## GaB4N3P2 [R3m]
GGA-PBEsol results
lattice parameter a: 2.960 Å
lattice parameter c: 36.73 Å
density: 3.877 g/cm3
⟨d_NN⟩: 1.669 Å

## InGaAlSb3 [P1], ordered variant in Imm2
GGA-PBEsol results
lattice parameter a: 4.429 Å
b lattice parameter: 8.861 Å
lattice parameter c: 9.909 Å
density: 5.193 g/cm3
⟨d_NN⟩: 2.691 Å

## Ru2CoAg [Pmmm]
GGA-PBE results
lattice parameter a: 2.654 Å
density: 10.82 g/cm3
⟨d_NN⟩: 2.528 Å

## Li4Fe3O6 [P1]
PBE+U results
lattice parameter a: 6.676 Å
b lattice parameter: 6.711 Å
lattice parameter c: 7.609 Å

## ZrSnSe3Te, freestanding sheet
GGA-PBEsol results
lattice parameter a: 3.736 Å
b lattice parameter: 6.832 Å
⟨d_NN⟩: 2.689 Å
height difference Δz between the highest and lowest atoms: 3.477 Å
smallest first-neighbour distance of tin: 2.713 Å
distance from tin to the furthest atom in its first coordination sphere: 2.953 Å

## TiSiO4 [F-43m]
GGA-PBEsol results
lattice parameter a: 7.929 Å
density: 1.865 g/cm3
⟨d_NN⟩: 1.662 Å

## InAlN2 [Cm]
GGA-PBE results
lattice parameter a: 12.23 Å
b lattice parameter: 3.334 Å
lattice parameter c: 5.827 Å
density: 5.362 g/cm3
⟨d_NN⟩: 1.974 Å
interaxial angle β in the conventional cell: 117.7 deg

## Ge8S3Se2Te3 [C2/m], under an applied pressure of 6 GPa
r²SCAN results
lattice parameter a: 25.69 Å
b lattice parameter: 3.907 Å
lattice parameter c: 6.692 Å
density: 6.049 g/cm3
⟨d_NN⟩: 2.699 Å
smallest first-neighbour distance of tellurium: 2.837 Å